With transition-state theory on optB88-vdW//r2SCAN+rVV10, we obtain for H2 adsorbed on a full inhibitor layer of butanoic acid (bound by nPrCOOH → C4H7O2* + ½ H2; 6.1 per nm²) on clean Cu(111) (cell footprint 1.48 nm², gas pressure set to 10 Pa) (remark: r2SCAN+rVV10 missed its lab check on layers' densities and losses) a log10 of the equilibrium fractional coverage of the molecular (non-dissociated) precursor state at 250 °C, ignoring its reactions of -11.0. With transition-state theory on rev-vdW-DF2//r2SCAN+rVV10, we obtain for H2O adsorbed on a full inhibitor layer of aniline (bound by aniline + OH* → C6H6N* + H2O; 4.2 per nm²) on amorphous HfO2 surface bearing 6.7 OH groups per nm² (cell footprint 1.19 nm², gas pressure set to 10 Pa) (remark: r2SCAN+rVV10 missed its lab check on layers' densities and losses; one patch of a glass that a learned potential made) a log10 of the equilibrium fractional coverage of the molecular (non-dissociated) precursor state at 250 °C, ignoring its reactions of -4.0. Calculations on MoO2Cl2 adsorbed on a full inhibitor layer of phenylphosphonic acid (bound by PhPO3H2 + OH* → PC6H6O3* + H2O; 3.4 per nm²) on amorphous SiO2 surface bearing 4.1 OH groups per nm² (cell footprint 1.45 nm², gas pressure set to 10 Pa) with transition-state theory on ωB97M-V//r2SCAN+rVV10 (remark: not checked against measurements; one patch of a glass that a learned potential made; the slab has a lower form; with estimated vibrations) yield a log10 of the equilibrium fractional coverage of the molecular (non-dissociated) precursor state at 400 °C, ignoring its reactions of -5.0. With transition-state theory on rev-vdW-DF2//r2SCAN+rVV10, we obtain for triethylaluminium adsorbed on a full inhibitor layer of aniline (bound by aniline → C6H6N* + ½ H2; 2.7 per nm²) on clean W(110) (cell footprint 1.48 nm², gas pressure set to 10 Pa) (remark: not checked against measurements; with estimated vibrations) a log10 of the equilibrium fractional coverage of the molecular (non-dissociated) precursor state at 250 °C, ignoring its reactions of -4.8. Calculations on MoCl5 adsorbed on clean Ru(10-10) (cell footprint 0.92 nm², gas pressure set to 10 Pa) with transition-state theory on rev-vdW-DF2//r2SCAN+rVV10 (remark: this method missed its lab check on desorption; its electronic state is in doubt; r2SCAN+rVV10's magnetism here may be an artefact) yield a log10 of the equilibrium fractional coverage of the molecular (non-dissociated) precursor state at 250 °C, ignoring its reactions of 0.0. Calculations on iodoethane adsorbed on bare TiN(100) (1.16 nm² cell, gas at 10 Pa) with transition-state theory on optB88-vdW//r2SCAN+rVV10 (remark: not checked against measurements) yield a log10 of the equilibrium fractional coverage of the molecular (non-dissociated) precursor state at 250 °C, ignoring its reactions of -6.0.